Computed values

gaseous Zn(allyl)Me, name: (allyl)(methyl)zinc / G0W0@ωB97X-D3(BJ)//ωB97X-D3(BJ) (remark: not checked against measurements) / ionization energy of occupied level 8, counted from the highest, degenerate levels grouped 14.3 eV / ionization energy of occupied level 9, counted from the highest, degenerate levels grouped 15.6 eV / ionization energy of occupied level 10, counted from the highest, degenerate levels grouped 16.6 eV / ionization energy of occupied level 11, counted from the highest, degenerate levels grouped 16.8 eV / ionization energy of occupied level 12, counted from the highest, degenerate levels grouped 18.3 eV / ionization energy of occupied level 13, counted from the highest, degenerate levels grouped 21.5 eV
NH2- and H-passivated Si(100)-2×1 (one of each per dimer, NH2 lining one side of the row and H the other), Al atom (bonded to 3 C, and to N of the surface) of intact adsorbed AlMe3, coverage 0.85 × 10¹⁴ cm⁻² / PBEsol ΔSCF on r2SCAN+rVV10 geometries (remark: not checked against measurements) / Al 2p3/2 chemical shift referenced to Al bonded to 3 C in trimethylaluminum (TMA) vapor -3.18 eV
a-In-Zn-O (cation ratio In:Zn = 1:3), O atom (neighbours Zn at 1.91 Å (which has 4 O), Zn at 1.93 Å (4 O), Zn at 1.93 Å (4 O), Zn at 2.46 Å (5 O); 3.02 Å from the defect) at interstitial H (charge -1; as H on metal; nearest metals Zn at 1.6 Å, Zn at 1.7 Å, Zn at 2.8 Å, Zn at 3.1 Å and Zn at 3.2 Å) / HSE06 ΔSCF on r2SCAN geometries (remark: not checked against measurements; a learned potential made the glass; usually not the lowest form at this charge; includes a lasting rearrangement of the glass; without the cell's charged background, about 0.2 eV higher per unit of positive charge) / O 1s core-level binding energy shift relative to the O average in the defect-free film -0.29 eV
crystalline InAs (F-43m) containing 6.25 Sb_As impurities per hundred As sites (1.1×10²¹ cm⁻³), neutral dopants in a periodic supercell, lattice constants fixed at the undoped r2SCAN+rVV10 values, without SOC / HSE06 on r2SCAN geometries (remark: not checked against measurements) / v_doped/v_undoped (conduction band velocity, supercell folding corrected, at the filling level for one electron per dopant) 1 / spectral weight of the unfolded conduction band at the level corresponding to one electron per dopant 96 % / Sb-projected weight of the conduction band at the E_F expected for one electron per dopant 2.7 % / fraction of the conduction band on the replaced host atom prior to doping, at the filling level for one electron per dopant 3.0 %